Computed values

compound	symmetry	system	theory	remark	result
wurtzite AlN	P6_3mc	Ti–O complex (Ti_Al–O_N), charge +1, spin 1/2, about Cs symmetry, nucleus: Al with 4 N at 1.87 to 1.90 Å, 3.16 Å from the atom with the most spin, mean of 2 alike	DFT-HSE06	the isotropic part lacks core polarization	isotropic ²⁷Al hyperfine coupling a 11.5 MHz; axial ²⁷Al hyperfine coupling b (A∥ = a + 2b) 1.02 MHz
gas-phase proton-transfer reaction Ga(C2H5)2(OH) + H2O → Ga(C2H5)(OH)2 + C2H6	-	-	transition-state theory with Eckart tunneling on r²SCAN-D4//ωB97X-D3(BJ)	the same calculation in ωB97M-V missed its lab check on rates	log10 of the rate constant in cm³ molecule⁻¹ s⁻¹ (100 °C, high-pressure limit) -18.4; log10 of the rate constant in cm³ molecule⁻¹ s⁻¹ (200 °C, high-pressure limit) -17.4; log10 of the rate constant in cm³ molecule⁻¹ s⁻¹ (300 °C, high-pressure limit) -16.7; log10 of the rate constant in cm³ molecule⁻¹ s⁻¹ (400 °C, high-pressure limit) -16.2
α-Ga2O3 (R-3c) with Zr at 6.25% of the Ga positions and a dopant density of 2.6 × 10²¹ /cm³	-	periodic array of neutral dopants, at the undoped r2SCAN lattice, no spin-orbit coupling	DFT-r2SCAN	the same calculation in HSE06 missed its lab check; the Fermi level is uncertain	Fermi level above the valence band edge 5.378 eV
cubic Ni1 Si2	Fm-3m	solute Cr atoms, rich limits set by the pure elements or spontaneous vacancies, ignoring other compounds	PBEsol on r²SCAN geometries	not checked against measurements	equilibrium activation energy of diffusion as an interstitial, from its most stable site (Ni-rich) 4.84 eV; equilibrium activation energy of diffusion as an interstitial, from its most stable site (Si-rich) 5.39 eV
monoclinic Ga1 In1 O4 Zn1	P2/m	Li–Ga complex (Li_Zn–Ga_Zn), Ga and Zn ordered in rows, charge +1, spin 1/2, about C1 symmetry, nucleus: Ga with 4 O at 1.83 to 1.88 Å, 2.65 Å from the atom with the most spin	DFT-HSE06	the isotropic part lacks core polarization	principal ⁶⁹Ga hyperfine value (smallest in size) -36.1 MHz; principal ⁶⁹Ga hyperfine value (middle in size) -36.8 MHz; principal ⁶⁹Ga hyperfine value (largest in size) -38.0 MHz
free-standing ZrO2 slab (parent phase: polar orthorhombic Pca21, orientation: (100), cation layers: 6)	-	polar axis c, 1×2 cell, bare, doped with 1 Ce for Zr per 51 Å² cell, dopants in the second cation layer	r²SCAN on r²SCAN+rVV10 geometries	the same calculation in r2SCAN+rVV10 missed its lab check; the doped film is only metastable with the dopants in the middle	segregation energy from the film's middle (negative if favorable) -0.060 eV per Ce
the fourth transition state in the aqueous cleavage of the Si-Si bond of SiH3-SiH3 (a cluster model of silicon) by F⁻	-	6 further explicit waters, etchant at 1 mol/L, associative path; at this point: H transfer	ωB97M-V/SMD//B3LYP-D4	-	intrinsic atomic orbital charge on the central Si 1.05 e; intrinsic atomic orbital charge on the leaving Si -0.07 e
an O vacancy near the interface of amorphous ZrO2 on amorphous Al2O3	-	4.1 Å into the amorphous Al2O3 from interface 1, at a site bonded to 3 Al	TASK	one site in one model; a nearby site is lower; a lower state of another sort isn't counted; includes a wider rearrangement of the stack; not converged with the cell's size; a lower structure may be missing; the same calculation in HSE06 missed its lab check	transition level above valence band of amorphous ZrO2 (+2/+1) 3.76 eV
polar Pca2₁ HfO2 containing Sc on 6.25% of cation sites together with compensating O-site vacancies on 1.56% of O sites	-	(111) film at +1% biaxial strain, one quasi-random Hf30Sc2O63 cell, uniform polarization reversal through the tetragonal structure	DFT-r2SCAN	not checked against measurements; the tetragonal structure is distorted	switching barrier 63.7 meV per formula unit; energy of the reversed state relative to the start, with the dopants left in place 7.1 meV per formula unit; spontaneous polarization (half the charge switched along c) 46.4 μC/cm²
hexagonal Co	P6_3/mmc	freestanding 1.19 nm thick membrane with (0001) surface orientation, made, 6 atomic layers, with 9.6 Cl atoms/nm² adsorbed in an ordered layer on the top face, 300 K, current along [1-100]	DFT-PBEsol	not checked against measurements; the adsorbed atoms are so close that they probably repel and overlap; for the clean film: a lower magnetic state may have been missed	ratio to the clean film's ballistic conductance (along the same crystal direction) 0.917
Zn at the coincidence interface of Ir(111) with Si-terminated 3C-SiC(111)	-	one solute atom per 0.77 nm², matched at 4:3 surface cells, rotated by 30°, SiC strained by 1.9% and 1.9%	DFT-r2SCAN	not checked against measurements; an idealized interface, with no sites tried inside the SiC	segregation energy from a substitutional site in bulk Ir (negative if bound) (most stable site) -0.50 eV
low-cristobalite SiO2(101) (single-silanol coverage: 4.9 nm⁻²)	-	band of the Si-O stretch of OH bonded to Hf and Si (one mode per cell) at the reacting site after the step O-HfCl3* + NH3 → O-HfCl2(NH2)* + HCl (earlier: HfCl4 binds at O-H and loses Cl as HCl), 1.6 nm² cell	rev-vdW-DF2	not checked against measurements; the product may have lower forms	infrared intensity (per cell, field normal to the surface) 48 km/mol
amorphous HfO2 with 6.7 OH groups/nm²	-	C atom (bonded to 2 F, and to O and Hf of the surface) of intact adsorbed CF2, coverage 0.84 per nm²	r²SCAN ΔSCF on r²SCAN+rVV10 geometries	not checked against measurements; one small patch, and a learned potential made the glass; partly dissociated, with a bond stretched by over 18%; at best metastable, as a reacted form is lower; a bond of the surface opens	core-level C 1s binding-energy shift (relative to C bonded to 2 F in gaseous CF2) -5.21 eV; initial-state part of the C 1s shift (relative to C bonded to 2 F in gaseous CF2) -1.97 eV; final-state (screening) part of the C 1s shift (relative to C bonded to 2 F in gaseous CF2) -3.24 eV
interstitial oxygen in amorphous gallium zinc oxide (Ga:Zn = 1:5)	-	at a site where it rests at charge 0 as a peroxide ion, with O bonded to Zn at 2.02 Å, Zn at 2.03 Å, Zn at 2.10 Å, and O bonded to Zn at 1.96 Å, Zn at 2.16 Å, Fermi level at the conduction band minimum, against ½O2	DFT-r2SCAN	a learned potential made the glass; not checked against measurements, and a related check on crystals missed; one site in one model	formation energy (charge 0) 0.67 eV
hexagonal GaN	-	N–Al complex (N_i–Al_Ga), in its lowest form at each charge	DD-r²SCAN	not checked against measurements	relaxation volume (charge +1, Fermi level at the valence band top) 10.8 Å³; relaxation volume (charge +1, Fermi level at the conduction band bottom) 16.8 Å³; slope of the formation energy with tensile biaxial strain in the (001) plane (charge +1, Fermi level at the valence band top) -247 meV/%; slope of the formation energy with tensile strain under uniaxial stress along [100] (charge +1, Fermi level at the valence band top, minimum over orientations) -104 meV/%; slope of the formation energy with tensile strain under uniaxial stress along [100] (charge +1, Fermi level at the valence band top, maximum over orientations) -40 meV/%
reactant complex (RC) of Ir(Me-amd)(CO) + HI → IrH(Me-amd)I(CO), a gas-phase oxidative addition	-	singlet; Me-amd: N,N'-dimethylacetamidinate	PW6B95-D3(BJ)//ωB97X-D3(BJ)	not checked against measurements	enthalpy at 298 K relative to the separated reactants -110.1 kJ/mol
rutile TiO2	P4_2/mnm	Ag replacing Ti, charge -2, spin 1/2, about C2h symmetry, nucleus: Ti with 6 O at 1.87 to 2.05 Å, 3.49 Å from the atom with the most spin, mean of 2 alike	PBEsol on HSE06 geometries	-	net spin on the atom (in its Voronoi cell) 0.019 electrons
HfC	Fm-3m	Re migration by the vacancy mechanism, on Hf's site, paired with a vacancy of Hf	PBEsol on r²SCAN geometries	not checked against measurements; a lower path may be missing; activation energies built on it missed their lab check	migration barrier (in all three dimensions) 5.31 eV; top of the highest hop in which the guest moves (above the lowest guest-vacancy pair) 5.19 eV
theta-Al2O3	-	N–N complex (N_O–N_O), in its lowest form at each charge	DFT-r2SCAN	not checked against measurements	relaxation volume (charge 0) 3.8 Å³; slope of the formation energy with tensile biaxial strain in the (001) plane (charge 0) -239 meV/%; slope of the formation energy with tensile strain under uniaxial stress along [100] (charge 0) -120 meV/%
cubic Ba1 O3 Sn1	Pm-3m	cleavage along the (110) plane, cubic perovskite structure, a cut that shares one atomic plane's atoms between the two sides, with O outermost on both sides	PBEsol on rescaled r²SCAN geometries	not checked against measurements; may depend on the slab's thickness	relaxed work of separation (both faces together, in the 1×1 cell) 2.61 J/m²
rutile GeO2	P4_2/mnm	Fe replacing Ge, net spin 3 μB at charge +1 and 2 μB at charge 0	HISS	such barriers missed their lab check, and real ones can be far lower	classical capture barrier from the configuration-coordinate curves (hole capture at charge 0) 0.04 eV; Marcus capture barrier (hole capture at charge 0) 0.04 eV
baddeleyite (ZrO2)	-	Tc replacing Zr, charge +2, spin 1/2, about C1 symmetry, nucleus: Zr with 7 O at 2.04 to 2.27 Å, 3.44 Å from the atom with the most spin	r²SCAN on HSE06 geometries	not checked against measurements	quadrupole coupling eQVzz/h of ⁹¹Zr -31.8 MHz
a-Ga-Zn-O (cation ratio Ga:Zn = 2:1)	-	O atom (bonded to 3 Ga; 2.96 Å from the defect) at interstitial H (charge -1; as a hydroxyl; nearest metals Ga at 2.3 Å, Zn at 2.5 Å, Ga at 2.7 Å, Zn at 2.8 Å and Ga at 2.9 Å)	DFT-r2SCAN	not checked against measurements; a learned potential made the glass; metals trap two of the electrons; without the cell's charged background, about 0.2 eV higher per unit of positive charge; with the core hole its sign may differ	initial-state O 1s binding-energy shift (relative to its element's mean in the defect-free film) 0.62 eV; initial-state O 1s binding-energy shift (relative to the same atom without the defect) 0.37 eV
aqueous cleavage of the Si-O bond of Si(CH=CH2)(CH3)2-OSiH3 (a cluster model of a silylated oxide or low-k film) by HF with H3O⁺	-	3 further explicit waters, etchant at 1 mol/L, its parts already together, direct path with no adduct	ωB97M-V/SMD//B3LYP-D4	this method missed its lab check	Gibbs energy barrier at 25 °C (largest rise from the reactants or any minimum reached first) 79.0 kJ/mol; log10 of the Eyring rate per bond in s⁻¹ (25 °C, 1 mol/L of preassociated etchant) -1.1